Simulation summary

| formula | case | functional | result |
|---|---|---|---|
| gas-phase ligand exchange ScCp2Cl + Zn(C2H5)2 → Sc(C2H5)Cp2 + Zn(C2H5)Cl | - | ωB97X-D3(BJ) | distance between the newly bonded Sc and C atoms in the first product 2.19 Å; Sc-C Mayer BO (bond formed, product 1) 0.94; q_Hirshfeld(Sc) in product 1 0.39 e; length of the newly formed Zn–Cl bond in the second product 2.11 Å; MBO of the newly formed Zn–Cl bond in product 2 1.02; Hirshfeld charge of the zinc atom in the second product 0.50 e |
| reactant complex of the gas-phase protolysis ScCp2Cl + HCOOH → Sc(HCOO)CpCl + CpH | spin multiplicity 1 | ωB97X-D3(BJ) | Sc–C distance (bond broken in the reaction) 2.45 Å; Sc–C Mayer BO (bond cleaved in the reaction) 1.86; H–O distance (bond broken in the reaction) 1.02 Å; H–O Mayer BO (bond cleaved in the reaction) 0.81; r_Sc–O (bond formed during the reaction) 2.22 Å; MBO(Sc–O) for the bond formed during the reaction 0.32 |